InGaZnO4 (R3m) with I on 1.56% of the O sites (7.7×10²⁰ cm⁻³), crystal with Ga and Zn in separate layers, periodic array of neutral dopants, site beside 1 Ga and 3 Zn, at the undoped r2SCAN lattice, no spin-orbit coupling by r²SCAN (remark: not checked against measurements) → I p level centre in the valence band, measured from the valence-band maximum -0.07 eV, bottom of the I p level in the valence band (above the valence band edge) -0.12 eV, highest energy of the I p-derived level in the valence band, above the VBM -0.04 eV, filling of the valence-band I p level 100 %, share on I of the I p level in the valence band 28 %